crystal, symmetry, case, theory, remark, result, experiment
beta-molybdenum monoboride, Cmcm, -, TASK, -, density of states within about 0.2 eV of the Fermi level 0.408 states/eV per atom; mean Fermi velocity 6.224 10⁵ m/s, -
AlGaS3, Pmm2, -, HSE03, -, theoretical smallest direct gap 2.682 eV, -
Ti4CdSiC2, P-6m2, -, DFT-LDA, -, energy of formation -0.75 eV per atom, -
LaSr3Pd, I4mm, -, HSE06 hybrid DFT, "doubtful: the average over energy may be far from the value at the Fermi level itself, and can even change the other way", density of states within about 0.2 eV of the Fermi level 0.834 states/eV per atom, -
LiNi3C, Pm-3m, -, DFT (PBEsol), -, density 6.345 g/cm³; mean distance to the nearest neighbour 2.008 Å; lattice constant a 3.709 Å; mean distance from the Ni site to its 2 nearest neighbours 1.855 Å, -
Na2O, P63/mmc, -, MACE-MPA-0 (machine-learned potential), doubtful: it relaxed to a cell whose proportions differ from the given one's by over 8%, energy of formation -1.18 eV per atom, Na2O (Fm-3m): formation enthalpy = -414.22 kJ/mol (298.15 K)
MgMn4Se2Te3, I-4m2, -, DFT (PBEsol), -, net moment 1.96 μB per atom, -
1T-titanium(IV) sulfide, P-3m1, "+2% uniaxial strain along [0001], other dimensions held", HSE06+D3(BJ), -, theoretical smallest direct gap 1.155 eV, -
NbSb, P2_13, -, HSE06 hybrid DFT, -, bulk modulus 153 GPa, -
CsAgO2, Cmcm, -, evGW0@r2SCAN, -, theoretical band gap 3.58 eV, -
PbZn4Se5, I4/mmm, -, r2SCAN meta-GGA, -, density 6.753 g/cm³; mean distance to the nearest neighbour 2.596 Å; lattice constant a 3.967 Å; lattice constant c 26.98 Å; mean distance from the Se site to its 6 nearest neighbours 2.770 Å, -
C7H5P, Pc, +1% uniaxial strain along [010], rMS-RPBEl, doubtful: the cell may not be fully relaxed, theoretical band gap 3.15 eV, -
SrCd2As2, P-3m1, -, r2SCAN meta-GGA, -, volume 25.9 Å³ per atom, -
cubic Laves phase YCo2, Fd-3m, -, PBEsol+SOC, -, net moment 0.56 μB per atom, "YCo2 (amorphous): saturation moment per atom = 1.07 μB (per Co atom, extrapolated to 0 K)"
Pd3AgSn2Sb6, R-3, -, BEEF-vdW, -, density of states within about 0.4 eV of the Fermi level 0.546 states/eV per atom, -
B6NP5, Pmm2, +1.5% biaxial strain in the (001) plane, r2SCAN meta-GGA, -, onset of strong absorption (10 per μm) 3.722 eV; reflectance at 589 nm 26.49 %; refractive index at 589 nm 3.120; extinction coefficient at 589 nm 0.042; refractive index at 193 nm 3.940; extinction coefficient at 193 nm 3.073, -
V2SSe3, Pmn2_1, -, DFT-LDA, -, theoretical band gap 0.00 eV, -
B4P3As, Amm2, -, SevenNet-l3i5 (machine-learned potential), -, shear modulus (Hill average) 64.81 GPa; Young's modulus (Hill average) 167.0 GPa; Poisson's ratio (Hill average) 0.288; Vickers hardness (empirical estimate) 9.787 GPa; longitudinal speed of sound in a polycrystal 7.825 km/s; transverse speed of sound in a polycrystal 4.269 km/s, -
Ge2Bi2Te5, Cm, -0.8% biaxial strain in the (100) plane, DFT (PBEsol), -, volume 30.9 Å³ per atom, -
HfTiV2Pd12, I4/mmm, -, MACE-MPA-0 (machine-learned potential), without LO-TO splitting, top optical phonon 229 cm⁻¹, -
V3AuN, Pm-3m, -, r2SCAN meta-GGA, -, theoretical band gap 0.00 eV, -
AgAlS2 (silver aluminum disulfide), Pna2_1, +3% uniaxial strain along [001], PET-OMAD-S+D3(BJ) (machine-learned potential), -, "energy relative to the unstrained cell 4.456 meV/atom; uniaxial stress, positive in tension 2.568 GPa", -
CsUO3Br, P2_1/m, +2% uniaxial strain along [010], PET-MAD-S 1.6 (machine-learned potential), -, volume 24.5 Å³ per atom, -
HfZrC2, P6_3/mmc, -, r2SCAN meta-GGA, -, density of states within about 0.4 eV of the Fermi level 0.166 states/eV per atom, -
Ta2Se5, Pmmn, -1% biaxial strain in the (001) plane, GLLB-SC, doubtful, hole mass (harmonic mean over directions) 0.698 m_e, -
Y3Se4, R-3m, -, DFT-LDA, doubtful: it includes the strain energy of another functional's geometry, energy of formation -1.86 eV per atom, -
Mo4NiGaC2, P-6m2, -, DFT (PBEsol), -, density of states within about 0.2 eV of the Fermi level 0.817 states/eV per atom, -
Cs3InF4, R3m, -, r2SCAN meta-GGA, -, theoretical band gap 3.63 eV, -
ScZn2Ga, Cmcm, -, PET-OMat-S (machine-learned potential), -, energy of formation -0.39 eV per atom, -
InAl3As3Sb, Amm2, -, HSE06 hybrid DFT, -, volume 25.7 Å³ per atom, -
TeO3 (tellurium(VI) oxide), R-3c, +2.25% shear strain between [1-100] and [11-20], HSE06 hybrid DFT, -, theoretical smallest direct gap 2.999 eV; energy relative to the unstrained cell 2.407 meV/atom; shear stress 2.970 GPa, -
ScInGaTiO6, R3, -, r2SCAN meta-GGA, -, density 5.526 g/cm³; mean distance to the nearest neighbour 1.999 Å; lattice constant a 5.243 Å; lattice constant c 14.14 Å; mean distance from the Ti site to its 6 nearest neighbours 2.053 Å, -